Benchmark for B2 BaS

Bulk modulus. Calculations give 52 GPa with r²SCAN+rVV10 and 50 GPa with r2SCAN. Experiment gives 21.4 GPa (8-coordinate, high-pressure phase).